Calculated properties

crystal & space group & case & theory & remark & result \\
\hline
MgCd$_{2}$SnO$_{4}$ & No. 38 & neutral point defect Cd$_\text{Mg}$, 32-atom cell & DSH & - & theoretical ε(lowest unoccupied) − ε(highest occupied) 1.542 eV \\
YCuF$_{6}$ & No. 148 & neutral point defect V$_\text{F}$, 32-atom cell & HSE06 & - & theoretical ε(lowest unoccupied) − ε(highest occupied) 2.373 eV; total spin moment m$_{s}$ of the cell 7 μB; max. atomic spin moment m$_{s}$ 1.341 μB \\
InAlPSb & Cm & neutral Al vacancy (site 3 of 4), 32-atom cell & r2SCAN & - & theoretical ε(lowest unoccupied) − ε(highest occupied) 0.000 eV \\
stannite-type Cu$_{2}$HgSnS$_{4}$ & - & point defect Mg$_\text{Cu}$, 1 in 8 & GAM & - & theoretical ε(lowest unoccupied) − ε(highest occupied) 0.000 eV \\
Sc2InAlN4 & P4mm & - & AM05 & - & theoretical ε(lowest unoccupied) − ε(highest occupied) 0.149 eV \\
HfPdSi & No. 62 & point defect Zr$_\text{Hf}$, 1 in 16 & r2SCAN & - & theoretical ε(lowest unoccupied) − ε(highest occupied) 0.000 eV \\
Sc$_{6}$ReO$_{12}$ & No. 148 & - & r²SCAN50 & - & theoretical ε(lowest unoccupied) − ε(highest occupied) 5.070 eV; max. atomic spin moment m$_{s}$ 0.588 μB \\
tetragonal scheelite BiVO4 & I41/a & Zr substituting for Bi, 1 in 4 & Hartree-Fock & - & theoretical ε(lowest unoccupied) − ε(highest occupied) 10.55 eV \\
SrGeN2 & P21/c & neutral Li interstitial, 32-atom cell & DD-r²SCANH & - & theoretical ε(lowest unoccupied) − ε(highest occupied) 1.964 eV; total spin moment m$_{s}$ of the cell 0.999 μB; max. atomic spin moment m$_{s}$ 0.210 μB \\
LiBa$_{4}$Ta$_{3}$O$_{12}$ & No. 229 & neutral point defect Li$_\text{Ta}$, 40-atom cell & HISS & - & theoretical ε(lowest unoccupied) − ε(highest occupied) 0.000 eV; total spin moment m$_{s}$ of the cell 4 μB; max. atomic spin moment m$_{s}$ 0.843 μB \\
4H-silicon carbide & - & point defect As$_\text{C}$ (site 2 of 2), 25% As & HSE06 & - & theoretical ε(lowest unoccupied) − ε(highest occupied) 0.000 eV \\
In$_{4}$Al$_{2}$P$_{5}$As & No. 25 & point defect Ga$_\text{Al}$ (site 1 of 2), 1 in 4 & HSEsol & - & theoretical ε(lowest unoccupied) − ε(highest occupied) 1.524 eV \\
Cd2SeTe & P3m1 & - & PBEsol & - & theoretical ε(lowest unoccupied) − ε(highest occupied) 0.155 eV \\
ZrS3 & - & Cl substituting for S (3-fold site) in a sheet, 8.33% Cl & PBEsol & - & theoretical ε(lowest unoccupied) − ε(highest occupied) 0.000 eV \\
lithium borohydride phase III & - & neutral point defect Cu$_\text{i}$, 48-atom cell & HSE06 & - & theoretical ε(lowest unoccupied) − ε(highest occupied) 0.899 eV; max. atomic spin moment m$_{s}$ 0.154 μB \\
KTcCl$_{3}$ & No. 9 & neutral point defect Cl$_\text{i}$, 40-atom cell & r²SCAN50 & - & theoretical ε(lowest unoccupied) − ε(highest occupied) 5.154 eV; total spin moment m$_{s}$ of the cell 1 μB; max. atomic spin moment m$_{s}$ 1.969 μB \\
NaLuPd$_{6}$O$_{8}$ & No. 200 & - & BEEF-vdW & - & theoretical ε(lowest unoccupied) − ε(highest occupied) 0.000 eV \\
AgTlGeF$_{6}$ & No. 149 & point defect O$_\text{F}$, 5.56% O & HSE12 & - & theoretical ε(lowest unoccupied) − ε(highest occupied) 2.989 eV; total spin moment m$_{s}$ of the cell 1 μB; max. atomic spin moment m$_{s}$ 0.414 μB \\
Zn$_{4}$Se$_{3}$Te & No. 38 & point defect Bi$_\text{Te}$, 1 in 4 & AK13 & - & theoretical ε(lowest unoccupied) − ε(highest occupied) 0.000 eV \\
cubic perovskite strontium metasilicate & - & point defect Ir$_\text{Si}$, 1 in 8 & HSE06 & doubtful: the run may have ended in a false, metastable or unconverged electronic or spin state & theoretical ε(lowest unoccupied) − ε(highest occupied) 1.234 eV \\
SrRuOsO$_{6}$ & No. 149 & point defect N$_\text{O}$, 5.56% N & LDA & doubtful: the moment doesn't fit the electron count, so bands are partly filled on this k-mesh & theoretical ε(lowest unoccupied) − ε(highest occupied) 0.000 eV \\
La$_{3}$BiO$_{6}$ & No. 148 & point defect Br$_\text{O}$ (site 2 of 2), 1 in 24 & DD-r²SCANH & - & theoretical ε(lowest unoccupied) − ε(highest occupied) 2.391 eV; total spin moment m$_{s}$ of the cell 1 μB; max. atomic spin moment m$_{s}$ 0.136 μB \\
BaAl$_{2}$O$_{4}$ (barium aluminate) & No. 182 & point defect P$_\text{O}$ (5-fold site), 1 in 24 & r2SCAN & doubtful: the run may have ended in a false, metastable or unconverged electronic or spin state & theoretical ε(lowest unoccupied) − ε(highest occupied) 0.000 eV \\
stannite Cu$_{2}$HgGeS$_{4}$ & No. 121 & point defect Pt$_\text{Cu}$, 1 in 8 & PBEsol & - & theoretical ε(lowest unoccupied) − ε(highest occupied) 0.000 eV \\